Calculated properties

## O-site Cl dopant in amorphous InGaZnO (In/Ga/Zn = 1/4/1), at an O site originally bonded to Ga at 1.83 Å, Ga at 1.87 Å, In at 2.25 Å, Fermi level at the conduction band minimum, against ½Cl2 and ½O2
HISS results
remark: a learned potential made the glass; not checked against measurements; one site in one model
defect formation energy E^f[X^q] for q = +1: 2.64 eV
defect formation energy E^f[X^q] for q = -1: 3.05 eV

## the reaction SiBr2* → SiBr* + Br* on Si-terminated tetragonal MoSi2(112)
r2SCAN+rVV10//rev-vdW-DF2 results
remark: not checked against measurements; the surface itself rearranges
energy of reaction with all species adsorbed separately: -0.35 eV

## monoclinic (P21/c) HfO2 with Y on 12.5% of the cation sites and compensating vacancies on 3.12% of the O sites, with the dopants filling adjacent cation planes in turn, normal to the polar phase's a axis, stress-free, Hf28Y4O62 cell
r2SCAN+rVV10 results
mean net Bader charge of Y: 2.23 e
mean net Bader charge of Hf: 2.72 e
mean net Bader charge of O: -1.37 e

## pristine monoclinic HfO$_2$(-111), surface Hf atom (bonded to 6 O, and to Xe of the adsorbate; 1.2 Å below the adsorbate-free surface's top heavy atom) beside reacted XeF2 (split into Xe (on Hf) and 2 × F (on Hf)), coverage 0.76 per nm²
r2SCAN ΔSCF on r2SCAN+rVV10 geometries results
remark: its lab check passed, but had no case like this; its calibration, in a metal, may not carry over; other products may be lower; less sure for a transition metal in a compound
binding energy E$_b$ of the hafnium 4f7/2 level with respect to the vacuum level of the surface without adsorbates (calibrated to one measured line): 21.76 eV

## aqueous conversion of [NiCl4(H2O)2]²⁻ (octahedral, triplet) to [NiCl4]²⁻ (tetrahedral, triplet), balanced by liquid water
PBE0-D3(BJ)/SMD//B3LYP-D4 with no outer waters results
remark: not checked against measurements; a species may have a lower form
standard-state Gibbs free energy change (25 °C): -27.9 kJ/mol

## bare (111) face of platinum, reaction MoCl5 → MoCl4* + Cl* at a full inhibitor layer of acetic acid (bound by AcOH → C2H3O2* + ½ H2; 7.2 per nm²), 1.67 nm² cell, gas at 10 Pa
transition-state theory on r2SCAN+rVV10 results
remark: not checked against measurements; a surface atom is drawn up, over an unknown barrier; an inhibitor lifts off the surface, over an unknown barrier; an unconfirmed saddle; each molecule is taken to wait as the bound ion; includes a rearrangement of the surface; the adsorbed precursor is ionized, so this holds only at about one per cell; the inhibitors move aside, over an unknown barrier; the product can fall back, so it assumes a further step that takes 1 s; with estimated vibrations
log10(net TOF / s⁻¹) at 250 °C, without competing reactions: -13.2
log10(net TOF / s⁻¹) at 400 °C, without competing reactions: -12.7
log10(net TOF / s⁻¹) at 550 °C, without competing reactions: -12.8

## HfF$_4$ (100) with one HfF$_4$ unit added, ligand transfer F* + AlCl(CH3)2 → Cl* + AlF(CH3)2, which hands Cl to the added Hf atom (originally bonded to 6 F), 1.52 nm² cell
rev-vdW-DF2//r2SCAN+rVV10 results
remark: not checked against measurements
reactant adsorption energy before reaction (negative means binding): -1.44 eV
ΔE (separated reactants → separated products): 0.04 eV
E(adsorbed products) − E(separated reactants): -1.61 eV
energy to desorb the gaseous product: 1.65 eV

## gas-phase ZnCl$_2$ + AlI$_3$ ligand-exchange product complex before dissociation into ZnClI and AlClI$_2$, singlet
ωB97X-D3(BJ) results
Al-Cl internuclear distance for the bond formed in going from reactants to products: 2.18 Å
Mayer bond order (MBO) of the Al–Cl bond created during the reaction: 0.86

## α-quartz SiO$_2$ (space group P3$_2$21, #154), S interstitial migration, path: the lowest for long-range travel along one line, charge 0
DFT-HSE06 results
remark: not checked against measurements
diffusion energy barrier: 0.98 eV

## gaseous W(tBu)Cl5⁻, doublet, anion of: (tert-butyl)pentachlorotungsten
ωB97X-D3(BJ) results
Hirshfeld charge of the tungsten atom: 0.48 e
t-butyl Hirshfeld charge: -0.32 e
Hirshfeld q$_{min}$(Cl): -0.30 e
highest Hirshfeld charge on any Cl atom: -0.21 e
Hirshfeld spin population on the W atom: 0.79
Hirshfeld spin population on the tert-butyl ligand: 0.00

## otherwise adsorbate-free GaN(10-10) surface, reaction Ga(CH3)2* → GaCH3* + CH3* (decomposition of an adsorbed fragment; the group's CH3 moves to a surface Ga atom that is three or more bonds from its site, and its Ga atom bonds to a surface N atom that is two bonds from its site) at two bonded surface atoms (Ga-H and N-Ga(CH3)2), 1.32 nm² cell
rev-vdW-DF2//r2SCAN+rVV10 results
remark: r2SCAN+rVV10 missed its lab check on barriers
barrier height: 0.27 eV
reverse activation energy: 0.47 eV

## HfO2/SiO2 on Si(110), Si dangling bond (backed by three Si, a centre of the Pb family) near the interface, 0.9 Å into the Si from interface 1, the upper (110) face of Si against SiO2
DFT-HSE06 results
remark: one site in one model; shallow levels aren't counted
equilibrium charge state at E$_F$ = E$_{VBM}$ of Si: 1 e
q at E$_F$ = E$_{CBM}$ of Si: 0.00 e

## amorphous In-Ga-O with In:Ga = 1:5, O atom (bonded to 1 In and 2 Ga; 3.71 Å from the defect) at an O vacancy (charge +2; the missing O was bonded to 1 In and 3 Ga; nearest metals In at 2.0 Å, Ga at 2.2 Å, Ga at 2.4 Å, Ga at 2.8 Å and Ga at 3.3 Å)
DFT-r2SCAN results
remark: not checked against measurements; a learned potential made the glass; includes a lasting rearrangement of the glass; without the cell's charged background, about 0.2 eV higher per unit of positive charge; with the core hole its sign may differ
initial-state O 1s binding energy relative to the average for oxygen in the defect-free film: 1.06 eV
O 1s BE shift (initial state only, same atom, defective minus pristine): 0.44 eV

## anatase TiO$_2$ supercell of 8 formula units with 1 Ti replaced by Sr and 2 H added interstitially, lowest arrangement found, stress-free, space group P2, the ideal anatase cell's axes a ≤ b, single domain at 0 K and fixed strain
DFT (LDA) results
remark: the same calculation in r2SCAN+rVV10 missed its lab check
smallest principal component of the static permittivity tensor: 22.4
median eigenvalue of the static permittivity tensor ε$_s$: 31.3
largest principal static dielectric constant: 36.5

## gas-phase dissociative ionization e⁻ + SiMe(OEt) → SiMe⁺ + OEt + 2 e⁻
CCSD(T)//ωB97X-D3(BJ) results
remark: not checked against measurements; a structure keeps a stray imaginary mode
0 K thermochemical threshold energy: 11.77 eV

## TiN(100) (clean surface), reaction [C6H5N]H* + Mo(NMe2)4 → [C6H5N]Mo(NMe2)3* + HNMe2 (Mo(NMe2)4 = tetrakis(dimethylamido)molybdenum) at a full inhibitor layer of aniline (bound by aniline → C6H6N* + ½ H2; 4.5 per nm²), less one molecule per cell,, 1.78 nm² cell
optB88-vdW//r2SCAN+rVV10 results
remark: not checked against measurements
saddle-point energy relative to the isolated reactants: 1.22 eV
energy barrier with respect to the adsorbed state: 2.29 eV
final-state energy with products adsorbed, relative to reactants at infinite separation: 0.68 eV
reaction energy between isolated reactants and isolated products: 0.45 eV

## low-density a-InGaZnO$_4$ model with ρ = 5.53 g·cm⁻³, O atom (bonded to 1 In and 2 Ga at 1.84 to 2.18 Å) (the lower in coupling of 2 such), defect-free, quenched sample 4
DFT-r2SCAN results
remark: such values missed their lab check; a learned potential made the glass
nuclear quadrupole coupling constant C_Q of ¹⁷O: 5.31 MHz
η$_Q$: 0.23

## Si-H cleavage reaction between the HF$_2$⁻ anion and SiGe in aqueous media (cluster model: Si(GeH$_3$)(OH)$_2$-H), 3 further explicit waters, etchant at 1 mol/L, associative path
PBE0-D3(BJ)/SMD//B3LYP-D4 results
remark: this method missed its lab check; the change with temperature is unreliable
log10 of the pseudo-first-order Eyring rate constant per bond in s⁻¹ at 80 °C and 1 mol/L etchant: 3.2

## first intermediate in the aqueous cleavage of the Si-H bond of Si-H on the dimer of a nine-atom cage cut from Si(100) and capped with H (a cluster model of silicon) by F⁻, 3 further explicit waters, etchant at 1 mol/L, associative path; at this point: adduct
ωB97M-V/SMD//B3LYP-D4 results
Si–H(leaving group) Wiberg bond index: 0.89
intrinsic atomic orbital partial charge on the central silicon atom: 0.42 e
IAO charge on the leaving H: -0.15 e
Wiberg index of the Si–O bond just formed: 0.38

## Ir(CH2CHCHCH2)Cp adsorbed on Ir(211)
r2SCAN+rVV10//rev-vdW-DF2 results
remark: the same calculation in rev-vdW-DF2 missed its lab check
formation energy (against Ir(CH2CHCHCH2)Cp(g)): -5.11 eV
formation energy (reference species: Ir(s), CH$_4$(g), H$_2$(g)): 7.54 eV

## isolated Kr⁰–Sb⁰ atom pair, lowest electronic state found, classical scattering by the repulsive part of the potential, by centre-of-mass energy
scalar-relativistic PBE0 results
remark: not checked against measurements
diffusion cross section at 100 eV: 5.36 Å²
diffusion cross section at 300 eV: 3.28 Å²
diffusion cross section at 1000 eV: 1.81 Å²
diffusion cross section at 3000 eV: 0.942 Å²

## CH$_2$NH adsorbed on (10-11)-oriented ε-TaN terminated by nitrogen atoms
optB88-vdW//rev-vdW-DF2 results
remark: the same calculation in rev-vdW-DF2 missed its lab check
surface binding energy of the adsorbate, E$_b$ (negative if bound): -3.31 eV
ΔE$_f$ (vs. CH$_4$(g), NH$_3$(g), H$_2$(g)): -0.97 eV

## O-site N dopant in amorphous InGaZnO (In/Ga/Zn = 1/2/1), charge 0, with N bonded to Zn at 1.90 Å, Zn at 1.93 Å, In at 2.05 Å
DFT-r2SCAN results
remark: a learned potential made the glass
net charge on that N (Bader partitioning): -1.07 e

## gaseous RhHCl2, name: dichlorohydridorhodium
r2SCAN-D4//ωB97X-D3(BJ) results
remark: a ground state's spin is unsure
electronic energy of the singlet state with respect to the triplet state: 0.27 eV